First-principles data

formula  symmetry  method  bulk modulus B_0 [GPa]
Sr3Ni2Sn3  C2/m  r²SCAN  41